DFT results

At the HSE06 with spin–orbit coupling level, p-type carriers in Ba3MoO6 (R-3) (remark: The holes are so heavy that they may hop rather than move in bands, which the calculation assumes) shows a highest power factor normalised by the relaxation time at 300 K of 9.1 ×10¹⁰ W/(m K² s), a highest power factor normalised by the relaxation time at 600 K of 14 ×10¹⁰ W/(m K² s) and a highest power factor normalised by the relaxation time at 900 K of 15 ×10¹⁰ W/(m K² s).
At the r2SCAN with spin–orbit coupling level, p-type carriers in Sr6Se5 (C2/m) (remark: The undoped crystal's own electrons and holes change the coefficient by 10 μV/K or more up to 10¹⁸ per cm³ at 300 K, up to 10²⁰ at 600 K and up to 10²⁰ at 900 K, and the second set's often at heavier doping and lower temperature too. Those values, of which some even have their sign reversed, hang on the gap, and on giving electrons and holes the same relaxation time. r2SCAN usually makes a gap too narrow. HSE06 gives these bands a gap of 0.71 eV) shows a highest power factor normalised by the relaxation time at 300 K of 14 ×10¹⁰ W/(m K² s), a highest power factor normalised by the relaxation time at 600 K of 15 ×10¹⁰ W/(m K² s) and a highest power factor normalised by the relaxation time at 900 K of 13 ×10¹⁰ W/(m K² s).
At the r2SCAN with spin–orbit coupling level, holes in CdZnS2 (P-4m2) shows a highest power factor normalised by the relaxation time at 300 K of 13 ×10¹⁰ W/(m K² s), a highest power factor normalised by the relaxation time at 600 K of 44 ×10¹⁰ W/(m K² s) and a highest power factor normalised by the relaxation time at 900 K of 78 ×10¹⁰ W/(m K² s).
At the r2SCAN with spin–orbit coupling level, n-type carriers in YAuSn (P63mc) (remark: The undoped crystal's own electrons and holes change the coefficient by 10 μV/K or more up to 10²¹ per cm³ at 300 K, up to 10²¹ at 600 K and up to 10²¹ at 900 K, and the second set's often at heavier doping and lower temperature too. Those values hang on the overlap, and on giving electrons and holes the same relaxation time. r2SCAN can close a real gap. HSE06 gives these bands no gap) shows a highest power factor normalised by the relaxation time at 300 K of 6.8 ×10¹⁰ W/(m K² s), a highest power factor normalised by the relaxation time at 600 K of 17 ×10¹⁰ W/(m K² s) and a highest power factor normalised by the relaxation time at 900 K of 22 ×10¹⁰ W/(m K² s).
According to r2SCAN with spin–orbit coupling, electrons in Li2O2 (P-62m) has a highest power factor normalised by the relaxation time at 300 K of 44 ×10¹⁰ W/(m K² s), a highest power factor normalised by the relaxation time at 600 K of 120 ×10¹⁰ W/(m K² s) and a highest power factor normalised by the relaxation time at 900 K of 180 ×10¹⁰ W/(m K² s).
At the HSE06 with spin–orbit coupling level, n-type carriers in CuNb3O8 (P21/c) (remark: The electrons are so heavy that they may hop rather than move in bands, which the calculation assumes) shows a highest power factor normalised by the relaxation time at 300 K of 5.6 ×10¹⁰ W/(m K² s), a highest power factor normalised by the relaxation time at 600 K of 9.8 ×10¹⁰ W/(m K² s) and a highest power factor normalised by the relaxation time at 900 K of 11 ×10¹⁰ W/(m K² s).
At the HSE06 with spin–orbit coupling level, n-type carriers in SnGe2F6 (C2/c) shows a highest power factor normalised by the relaxation time at 300 K of 8.4 ×10¹⁰ W/(m K² s), a highest power factor normalised by the relaxation time at 600 K of 21 ×10¹⁰ W/(m K² s) and a highest power factor normalised by the relaxation time at 900 K of 31 ×10¹⁰ W/(m K² s).
At the HSE06 with spin–orbit coupling level, n-type carriers in Mg3TeO6 (magnesium orthotellurate) (R-3) shows a highest power factor normalised by the relaxation time at 300 K of 2.7 ×10¹⁰ W/(m K² s), a highest power factor normalised by the relaxation time at 600 K of 7.4 ×10¹⁰ W/(m K² s) and a highest power factor normalised by the relaxation time at 900 K of 13 ×10¹⁰ W/(m K² s).
At the HSE06 with spin–orbit coupling level, p-type carriers in RuAl2 (Fddd) shows a highest power factor normalised by the relaxation time at 900 K with a Seebeck coefficient of magnitude no less than 100 microvolts per K of 11 ×10¹⁰ W/(m K² s).
According to HSE06 with spin–orbit coupling, holes in Ba2BiSbS5 (Cmc21) has a highest power factor normalised by the relaxation time at 300 K of 7.2 ×10¹⁰ W/(m K² s), a highest power factor normalised by the relaxation time at 600 K of 14 ×10¹⁰ W/(m K² s) and a highest power factor normalised by the relaxation time at 900 K of 18 ×10¹⁰ W/(m K² s).
According to HSE06 with spin–orbit coupling, holes in AuAlTe (C2/m) has a highest power factor normalised by the relaxation time at 300 K of 3.5 ×10¹⁰ W/(m K² s), a highest power factor normalised by the relaxation time at 600 K of 12 ×10¹⁰ W/(m K² s) and a highest power factor normalised by the relaxation time at 900 K of 22 ×10¹⁰ W/(m K² s).
At the r2SCAN with spin–orbit coupling level, n-type carriers in Cu3AuS2 (P1) (remark: The undoped crystal's own electrons and holes change the coefficient by 10 μV/K or more up to 10¹⁸ per cm³ at 600 K and up to 10¹⁹ at 900 K, and the second set's often at heavier doping and lower temperature too. Those values hang on the gap, and on giving electrons and holes the same relaxation time. r2SCAN usually makes a gap too narrow. HSE06 gives these bands a gap of 1.12 eV) shows a highest power factor normalised by the relaxation time at 300 K of 6.9 ×10¹⁰ W/(m K² s), a highest power factor normalised by the relaxation time at 600 K of 20 ×10¹⁰ W/(m K² s) and a highest power factor normalised by the relaxation time at 900 K of 37 ×10¹⁰ W/(m K² s).
According to r2SCAN with spin–orbit coupling, holes in Zr3N4 (Pnma) has a highest power factor normalised by the relaxation time at 300 K of 4.2 ×10¹⁰ W/(m K² s), a highest power factor normalised by the relaxation time at 600 K of 13 ×10¹⁰ W/(m K² s) and a highest power factor normalised by the relaxation time at 900 K of 22 ×10¹⁰ W/(m K² s).
According to r2SCAN with spin–orbit coupling, holes in AgMg2GaTe4 (I-42m) has a highest power factor normalised by the relaxation time at 300 K of 7.0 ×10¹⁰ W/(m K² s), a highest power factor normalised by the relaxation time at 600 K of 19 ×10¹⁰ W/(m K² s) and a highest power factor normalised by the relaxation time at 900 K of 29 ×10¹⁰ W/(m K² s).
At the r2SCAN with spin–orbit coupling level, n-type carriers in Ba3Te2Se (Immm) shows a highest power factor normalised by the relaxation time at 300 K of 10 ×10¹⁰ W/(m K² s), a highest power factor normalised by the relaxation time at 600 K of 27 ×10¹⁰ W/(m K² s) and a highest power factor normalised by the relaxation time at 900 K of 47 ×10¹⁰ W/(m K² s).
At the r2SCAN with spin–orbit coupling level, p-type carriers in CdInAsS (R3m) (remark: The undoped crystal's own electrons and holes change the coefficient by 10 μV/K or more up to 10¹⁸ per cm³ at 600 K and up to 10¹⁹ at 900 K, and the second set's often at heavier doping and lower temperature too. Those values, of which some even have their sign reversed, hang on the gap, and on giving electrons and holes the same relaxation time. r2SCAN usually makes a gap too narrow. HSE06 gives these bands a gap of 0.80 eV) shows a highest power factor normalised by the relaxation time at 300 K of 4.7 ×10¹⁰ W/(m K² s), a highest power factor normalised by the relaxation time at 600 K of 17 ×10¹⁰ W/(m K² s) and a highest power factor normalised by the relaxation time at 900 K of 32 ×10¹⁰ W/(m K² s).